Computed values

Task: estimate the MGGAC result for tetragonal LiO4PZn (I-4).
Answer: mh* (harmonic average over directions) 2.852 m_0

Q: What does PBEsol give for monoclinic AsIn3P2Te3Zn3 (Cm)?
A: The mh* (harmonic average over directions) is 0.188 m_0, the Hill-averaged shear modulus GH is 26.25 GPa, the Young's modulus (Voigt–Reuss–Hill average) is 68.08 GPa, the highest zone-center phonon frequency of the computed cell is 324.0 1/cm, the ΔE_mix vs. R3m ZnInAsTe and R3m ZnInPTe is -0.004 meV atom⁻¹ and the νH is 0.297.

Task: estimate the LDA result for tetragonal C2Ga4SSe (I-4).
Answer: mh* (harmonic average over directions) 0.295 m_0

Q: What does optB88-vdW give for monoclinic N4Nb3Ta (Cm) (remark: doubtful)?
A: The mh* (harmonic average over directions) is 0.855 m_0.

Q: What does TM give for tetragonal AlGa2InSb4 (I-42m)?
A: The mh* (harmonic average over directions) is 0.096 m_0.

Task: estimate the BEEF-vdW result for monoclinic Br4Cs2O2Os (C2/m).
Answer: mh* (harmonic average over directions) 3.206 m_0

Task: estimate the r2SCAN+D3(BJ)+SOC result for HgZn2SSe2 (P3m1).
Answer: mh* (harmonic average over directions) 0.185 m_0

Q: What does r2SCAN+D4 give for monoclinic Ba4BrFP2 (P2/m) (remark: doubtful)?
A: The mh* (harmonic average over directions) is 2.156 m_0.

Task: estimate the r²SCAN result for In4AlP4Sb (R3m).
Answer: mh* (harmonic average over directions) 0.226 m_0

Task: estimate the PBEsol result for tetragonal Be2CdHgTe4 (I-4).
Answer: mh* (harmonic average over directions) 0.296 m_0, Hill-averaged shear modulus GH 24.20 GPa, Young's modulus (Voigt–Reuss–Hill average) 62.54 GPa, second-order elastic constant C11 74.18 GPa and second-order elastic constant C12 40.50 GPa

Task: estimate the LDA result for monoclinic AlInSSe2 (Cc).
Answer: mh* (harmonic average over directions) 0.534 m_0 and ΔE_mix vs. Cc Al2SSe2 and Cc In2SSe2 4.342 meV atom⁻¹

Q: What does PBEsol give for monoclinic AlAs2Ga2In2P3 (Cm)?
A: The mh* (harmonic average over directions) is 0.154 m_0, the Hill-averaged shear modulus GH is 38.88 GPa, the Young's modulus (Voigt–Reuss–Hill average) is 98.73 GPa, the highest zone-center phonon frequency of the computed cell is 419.0 1/cm, the ΔE_mix vs. Imm2 In2Ga2AlP5 and Imm2 In2Ga2AlAs5 is 3.023 meV atom⁻¹ and the νH is 0.270.

Task: estimate the PBEsol result for TiSiC2 (P63mc).
Answer: mh* (harmonic average over directions) 0.699 m_0, Hill-averaged shear modulus GH 76.22 GPa, Young's modulus (Voigt–Reuss–Hill average) 201.2 GPa, second-order elastic constant C11 343.9 GPa and second-order elastic constant C12 125.1 GPa

Task: estimate the LDA result for orthorhombic CdMg2SeTe3Zn (Pmm2).
Answer: mh* (harmonic average over directions) 0.548 m_0 and ΔE_mix vs. Pmm2 Mg2CdZnTe4 and Pmm2 Mg2CdZnSe4 12.81 meV atom⁻¹

Q: What does rVV10 give for triclinic As2Se5Sn (P1)?
A: The mh* (harmonic average over directions) is 0.944 m_0, the Hill-averaged shear modulus GH is 7.15 GPa, the Young's modulus (Voigt–Reuss–Hill average) is 18.45 GPa and the νH is 0.291.

Q: What does HSE06 give for orthorhombic CaO4Sr3 (Cmmm)?
A: The mh* (harmonic average over directions) is 0.863 m_0.